First-principles data

## β-Si3N4(0001) with NH2 and NH coverages of 6.0 and 6.0 nm⁻², band of the antisymmetric N-H stretch of weakly hydrogen-bonded NH2 bonded to Si (7 modes per cell) at the reacting site before the step N-H* + MoCl5 → N-MoCl4* + HCl, 1.5 nm² supercell
r2SCAN+rVV10 results
remark: such values missed their lab check in r2SCAN+rVV10; rough for a hydrogen-bonded group
anharmonic vibrational frequency in the Morse approximation: 3441 cm-1